First-principles data

CaGa2Se4 in Fddd was studied in r²SCAN, where its hole mass (along c) equals 0.55 m_e, its hole mass (along a) equals 0.98 m_e and its hole mass (along b) equals 1.4 m_e.
NaH2F3 in Pnma was studied in r²SCAN, where its hole mass (along b) equals 4.3 m_e and its hole mass (along a) equals 40 m_e.